DFT results

DFT-HSE06 gives As2Ga3In2P3 [R3m] (under biaxial strain of +0.5% in the (11-20) plane) an atomic volume of 23.7 Å³/atom.

r²SCAN+rVV10 predicts that Ba4Cu2Sb3P [Cm] has an atomic volume of 32.5 Å³/atom.